First-principles data

At the HSE level, Au_Si in zinc-blende Si0.5Ge0.5 (an ordered alloy, charge +1, spin 1, about C1 symmetry, nucleus: Si with 4 Ge at 2.38 to 2.40 Å, 3.99 Å from the atom with the most spin) (remark: the ground state is unsure; the isotropic part lacks core polarization) shows a principal ²⁹Si hyperfine value (smallest in size) of -1.55 MHz, a principal ²⁹Si hyperfine value (middle in size) of -2.26 MHz and a principal ²⁹Si hyperfine value (largest in size) of -8.92 MHz.
According to HSE, Tc_Si in beta-trisilicon tetranitride (charge 0, spin 1/2, about Cs symmetry, nucleus: Si with 4 N at 1.72 to 1.73 Å, 5.32 Å from the atom with the most spin, mean of 2 alike) (remark: the isotropic part lacks core polarization) has a principal ²⁹Si hyperfine value (smallest in size) of -2.04 MHz, a principal ²⁹Si hyperfine value (middle in size) of -2.07 MHz and a principal ²⁹Si hyperfine value (largest in size) of -2.90 MHz.
According to HSE, the P_Si–H_i center in 3C-carborundum in #216 (3C polytype, charge +1, spin 1/2, about C3v symmetry, nucleus: Si with 4 C at 1.87 to 1.92 Å, 3.15 Å from the atom with the most spin, mean of 6 alike) (remark: this charge is never the stable one; the isotropic part lacks core polarization) has a principal ²⁹Si hyperfine value (smallest in size) of -5.63 MHz, a principal ²⁹Si hyperfine value (middle in size) of -5.98 MHz and a principal ²⁹Si hyperfine value (largest in size) of -10.4 MHz.